First-principles data

| Compound | Case | Theory | Remark | Transition-state energy relative to that on the clean surface, both referenced to the gas phase [eV] |
|---|---|---|---|---|
| elementary step MoOCl4* → MoOCl3* + Cl* on CH3-covered Mo(110) with 7.1 preadsorbed CH3 per nm² | lateral cell area: 1.12 nm² | RPBE//rev-vdW-DF2 | the barrier may be too high, as the path starts above the reactants' lowest state; the layer rearranges into a higher form than its reference, and a lower one may exist; the clean surface's value is doubtful | 4.85 |
| reaction Ru(EtCp)(dmpd)* → Ru(dmpd)* + (EtCp)* on Ru(0001) precovered with 3.8 NH per nm² | 1.59 nm² cell, dmpd: 2,4-dimethylpentadienyl | rev-vdW-DF2 | this method missed its lab check on clean surfaces' barriers; the saddle is mainly another motion than the bond's breaking; the clean surface's value is doubtful | 0.80 |